Calculated properties

r2SCAN+rVV10 gives an unsupported 8-cation-layer ZrO$_2$ (011) slab cleaved from the monoclinic P21/c phase (1 O replaced by 2 Cl apiece on each surface per 38 Å² cell) (remark: not checked against measurements) an average bond length d$_{avg}$ of Cl at the surface (cation coordination number 1) of 2.36 Å, an average partial charge (Bader) on surface Cl attached to 1 cation of -0.63 e, an avg. bond length of surface Cl (CN = 2) of 2.69 Å, an average Bader charge of 2-fold coordinated surface Cl of -0.67 e, an avg. bond length of surface O (CN = 3) of 2.11 Å and an average Bader charge of 3-fold coordinated surface O of -1.30 e. r2SCAN+rVV10 gives a free-standing (001) film of 6 cation layers cut from polar orthorhombic (Pca21) HfO2 (polar axis c, with 2 HCl taken up on each face per 26 Å² cell, faces named by its polarization as cut) (remark: not checked against measurements; the film left that phase as it relaxed, and what it became depends on the search) a mean bond length of Cl bound to 1 cation (at the polarization's negative face) of 2.40 Å, a mean Bader charge of Cl bound to 1 cation (at the polarization's negative face) of -0.64 e, a mean bond length of oxygen with 4 cation neighbours on the negatively polarised face of 2.16 Å, a mean Bader charge q$_B$ of oxygen with 4 cation neighbours at the negatively polarised face of -1.33 e, a d$_{avg}$(OH–cation) for 2-fold coordination at the negative polar surface of 2.14 Å and a mean atoms-in-molecules (AIM) charge of OH shared by 2 cations on the negatively poled face of -0.67 e. r2SCAN+rVV10 predicts that a free-standing Hf$_{0.5}$Zr$_{0.5}$O$_2$ slab (parent phase: polar orthorhombic Pca21, orientation: (110), cation layers: 8) (polar axis [001], Hf planes alternating with Zr planes, O → 2 Cl substitution at a coverage of 1 per 37 Å² on each surface) (remark: not checked against measurements) has an average bond length d$_{avg}$ of Cl at the surface (cation coordination number 1) of 2.37 Å, an average partial charge (Bader) on surface Cl attached to 1 cation of -0.63 e, an avg. bond length of surface Cl (CN = 2) of 2.71 Å, an average Bader charge of 2-fold coordinated surface Cl of -0.69 e, an avg. bond length of surface O (CN = 3) of 2.09 Å and an average Bader charge of 3-fold coordinated surface O of -1.29 e.